Compound & Symmetry & Theory & Remark & Result \\
\hline
BiSb5Te9 & P1 & r2SCAN+D3(BJ) & - & calculated widest band gap in the vicinity of the Fermi level 0.368 eV; calculated HOMO-LUMO gap 0.368 eV \\
MnCoP & P-62m & revPBE & doubtful: the average over energy may be far from the value at the Fermi level itself, and can even change the other way & mean density of states in a window of roughly ±0.4 eV centred on EF 0.641 states/eV per atom; spin polarization near the Fermi level -28.67 % \\